DFT results

formula; case; theory; remark; In 3d core-level binding energy shift relative to the In average in the defect-free film [eV]
low-density a-InGaZnO4 (ρ = 4.75 g/cm³); "In atom (with a share of the trapped electrons; neighbours O at 2.03, 2.11 and 2.18 Å; nearest metal In at 2.72 Å; 3.72 Å from the defect) at interstitial H (charge -1; as a hydroxyl; nearest metals Zn at 2.6 Å, Zn at 2.6 Å, In at 2.7 Å, Ga at 2.8 Å and Ga at 3.1 Å)"; LAK ΔSCF on r2SCAN geometries; "not checked against measurements; a learned potential made the glass; metals trap two of the electrons, and in HSE06 such forms are almost never as stable as charge +1; without the cell's charged background, about 0.2 eV higher per unit of positive charge"; -0.23